Simulation summary

compound & space group & system & method & remark & result \\
\hline
La$_2$AgGa$_2$ intermetallic & #12 & neutral $\mathrm{Ga_{Ag}}$, 30-atom supercell, referenced to the pure elements & r²SCAN & - & E$_{form}$ -0.68 eV \\
Y$_4$SiSeS$_2$ & #10 & neutral $\mathrm{V_{S}}$ (site 2 of 2), periodic cell with 32 atoms & r2SCAN+SOC & - & density of states within about 0.4 eV of the Fermi energy 0.337 states/eV per atom \\
hafnium telluride Hf$_3$Te$_2$ & #139 & $\mathrm{Se_{Te}}$, 1 in every 10 substituted & r²SCAN & - & density of states within about 0.4 eV of the Fermi energy 0.494 states/eV per atom \\
ordered NiTe$_{0.5}$Se$_{1.5}$ & #166 & - & rVV10 & without LO-TO splitting & highest phonon wavenumber at q = 0 (without LO–TO splitting) 247 1/cm \\